When an unsupported (11-20) slab of corundum-type α-Ga2O3 (space group R-3c) containing 3 cation layers (Miller indices referred to a 5.0 × 5.0 × 13.4 Å cell, clean surface) is calculated with LDA on r²SCAN+rVV10 geometries (remark: not checked against measurements), the energy of the crystal that it was cut from relative to the bulk β (C2/m) phase is -6.1 meV per cation.